{"compound": "Ba₂HoSbO₆", "space_group": "No. 225", "method": "HSE", "remark": "4f levels left out", "calculated Eg^dir [eV]": 5.61, "calculated energy gap including spin-orbit interaction [eV]": 5.60, "calculated direct band gap with SOC [eV]": 5.60}
{"compound": "CsCrO₃F", "space_group": "No. 9", "method": "HSE", "calculated Eg^dir [eV]": 4.44, "calculated energy gap including spin-orbit interaction [eV]": 4.44}
{"compound": "Cs₂RbBi₂Cl₉", "space_group": "No. 150", "method": "r2SCAN+rVV10", "calculated Eg^dir [eV]": 3.47, "calculated energy gap including spin-orbit interaction [eV]": 2.39}
{"compound": "C₁₂OBr₁₀", "space_group": "No. 2", "method": "HSE", "calculated Eg^dir [eV]": 3.60, "calculated energy gap including spin-orbit interaction [eV]": 3.43}